Calculated properties

The Sc–Zn complex (Sc(Ga)–Zn(Ga)) in hexagonal gallium nitride (charge 0, spin 1/2, about Cs symmetry, nucleus: Ga with 4 N at 1.91 to 1.95 Å, 3.82 Å from the atom with the most spin, mean of 2 alike) was studied in hybrid DFT (HSE06) (remark: the isotropic part lacks core polarization), where its principal ⁶⁹Ga hyperfine value (smallest in size) equals -15.9 MHz, its principal ⁶⁹Ga hyperfine value (middle in size) equals -16.0 MHz and its principal ⁶⁹Ga hyperfine value (largest in size) equals -16.8 MHz.
Within hybrid DFT (HSE06), the Cl–Zn complex (Cl(O)–Zn(Ga)) in beta-gallium(III) oxide (C2/m, No. 12) (charge +1, spin 1/2, on the Ga site with 4 O at a mean 1.84 Å and the O site with 3 Ga at a mean 1.91 Å, about C1 symmetry, nucleus: Ga with 4 O at 1.82 to 1.90 Å, 1.9 Å from the atom with the most spin) (remark: the isotropic part lacks core polarization) is found to have a principal ⁶⁹Ga hyperfine value (smallest in size) of -55.3 MHz, a principal ⁶⁹Ga hyperfine value (middle in size) of -56.7 MHz and a principal ⁶⁹Ga hyperfine value (largest in size) of -58.6 MHz.